- C₁₂H₁₆B₂CaO₆ (space group P-1): r2SCAN+rVV10 distance to the next valence band 0.01 eV
- Na₃Mg₂RuO₆ (space group C2/m): r²SCAN bulk over shear modulus 1.44, longitudinal sound speed 7.25 km/s, transverse sound speed 4.36 km/s, mean sound speed 4.82 km/s, Debye temperature 652 K, minimum lattice thermal conductivity 1.8 W/(m K)